NiPdCo(11-20) surface (P3m1), slab thickness = 6.5 Å by PBEsol -> mean distance to the nearest neighbour 2.394 Å, distance between the film's outermost nuclei 5.402 Å, shortest distance between two atoms 2.313 Å
GaScGeSiO<sub>7</sub> (P1) by optB86b-vdW -> electron effective mass 0.46 m_e
SiC<sub>2</sub>N<sub>4</sub> (Pn-3m), C-site B, substituted fraction x = 1/8 by PBE -> substitution energy 0.4 eV
PtHgIn (P42/mmc), Au substituting for Pt, 25% Au by PBE (remark: doubtful: the k-mesh, or the interpolation on it, may be too coarse) -> density of states within about 0.4 eV of the Fermi level 0.383 states/eV per atom
AlInN<sub>2</sub> (Cm) by HSE06@PBE -> theoretical smallest direct gap 2.278 eV [lab value: Al0.5In0.5N (alloy, wurtzite, P63mc): optical gap 2.56 eV (film, sputtered on sapphire, degenerate n-type 10^20-10^21 cm-3, Burstein-Moss shifted)]
SiO2, (010) film, about 9 Å thick, with Se for the outermost O by SCAN -> electron affinity 4.9 eV
rock-salt YN(001) surface, slab thickness = 7.4 Å by HSE06@PBE -> ionization potential 3.9 eV
BN (P-6m2), ultrathin sheet, thickness of 3 layers by MS2 -> electron affinity 1.0 eV [lab value: BN (cubic, F-43m): electron affinity -0.3 eV]
Pb<sub>6</sub>TeS<sub>2</sub>Se<sub>3</sub> (Cm) by PBE -> bulk modulus 27 GPa
AlW<sub>2</sub>Si<sub>3</sub>(110) surface (P4mm), slab thickness = 6.9 Å by PBE -> surface energy 2.2 J/m2
Ti<sub>3</sub>ZrSi<sub>8</sub> (Amm2), neutral Si vacancy (next to 2 Si, 4 Ti and 2 Zr), 36-atom host supercell, chemical potentials taken from the elemental phases by PET-OMat-S (machine-learned potential) -> formation energy 1.0 eV
zinc-blende InP (F-43m) by PBE+D3 -> theoretical band gap 0.6 eV [lab value: band gap 1.29 eV (298 K)]
PbF2 (Fm-3m) by LDA (remark: doubtful: it includes the strain energy of another functional's geometry) -> formation energy -2.5 eV/atom [lab value: formation enthalpy -675.99 kJ/mol (beta, 298.15 K)]
cubic ZnSe by PBEsol -> formation energy -0.7 eV/atom [lab value: formation enthalpy -163 kJ/mol (298 K)]
TaHfSi(010) surface (Ima2), slab thickness = 9.5 Å by r2SCAN -> work function 3.4 eV
ScCd<sub>2</sub>CuS<sub>4</sub> (I-42m) by PET-OMat-S+D3(BJ) (machine-learned potential) -> volume 23 Å³/atom
GaInTe<sub>2</sub> (R-3m), In-site Pb, substituted fraction x = 1/13 by r2SCAN -> lattice constant a 4.300 Å, lattice constant c 20.93 Å, mean distance from the doped site to its 6 nearest neighbours 3.167 Å, change in volume per atom 0.677 %
ZrC, (110)-cut slab, around 8 angstroms thick, outermost zirconium swapped out for hafnium by PBE -> density of states within about 0.2 eV of the Fermi level 0.477 states/eV per atom
rock-salt TiN (Fm-3m), (110) surface, 5.9 Å film by revPBE -> work function 2.8 eV [lab value: TiN (Fm-3m): work function 4.6 eV]
CdI<sub>2</sub>, ultrathin sheet, +2.25% in-plane biaxial strain by PBE -> electron affinity 3.8 eV
Al<sub>3</sub>GaSb<sub>4</sub>(11-20) surface (R3m), slab thickness = 8.7 Å by PBEsol -> mean distance to the nearest neighbour 2.654 Å, distance between the film's outermost nuclei 7.168 Å, shortest distance between two atoms 2.630 Å
pyrite-type PtSb2 (Pa-3) by r2SCAN+D3(BJ) -> density of states within about 0.4 eV of the Fermi level 0.136 states/eV per atom
rutile VO2 (P42/mnm), neutral H interstitial, 24-atom cell by PBEsol -> density of states within about 0.4 eV of the Fermi level 0.480 states/eV per atom, spin polarisation near the Fermi level 68.69 %, net spin moment of the cell 8.926 μB, largest spin moment on one atom 0.871 μB
2H-SiC(10-10) surface (P6<sub>3</sub>mc), hydrogen-terminated film, 8.0 Å thick by HSE06@PBE -> electron affinity 1.6 eV
In<sub>2</sub>AlCu<sub>3</sub>O<sub>6</sub>(010) surface (C2/m), slab thickness = 4.7 Å by PBEsol -> surface energy 1.1 J/m2
SnGe<sub>7</sub> (Amm2), Sn-site Al, substituted fraction x = 1/4 by r2SCAN -> lattice constant a 4.071 Å, lattice constant b 8.165 Å, lattice constant c 11.56 Å, mean distance from the doped site to its 4 nearest neighbours 2.449 Å, change in volume per atom -1.343 %
Janus SnSSe (P3m1), sheet, 5 layers by HSEsol (remark: doubtful) -> ionization potential 5.9 eV
GaInSeTe (P3m1), ultrathin sheet, thickness of 3 layers by HSE06@PBE (remark: doubtful) -> electron affinity 4.6 eV
Al<sub>2</sub>GaIn<sub>2</sub>P<sub>5</sub> (Cm), neutral In vacancy (site 2 of 2), cell size N<sub>atoms</sub> = 30 by PBEsol -> mean outward shift of the defect site's first shell of neighbours -0.425 Å, largest shift of a host atom 0.759 Å
SnGeSi<sub>4</sub>O<sub>12</sub> (C2) by rigid-ion Morse (force field) (remark: doubtful: the cell and its end members may not have kept one structure) -> energy of mixing from GeSi2O6 and SnSi2O6 in the C2 structure 4.191 meV/atom
W<sub>2</sub>V(001) surface (Fmmm), slab thickness = 6.5 Å by MACE-MPA-0 (machine-learned potential) -> surface energy 3.3 J/m2
ZnCdSeTe (R3m), Cd-site In, substituted fraction x = 1/7 by revPBE (remark: doubtful: it includes the strain energy of another functional's geometry) -> substitution energy 0.8 eV